DFT results

We ran ωB97X-D3(BJ) on gaseous SeH(NHtBu)⁻ (doublet, in loosely held pieces, anion of: (tert-butylamido)hydridoselenium) and found that its minimum internuclear distance r_min(Se–H) is 1.471 Å and its Se-N internuclear distance is 3.714 Å.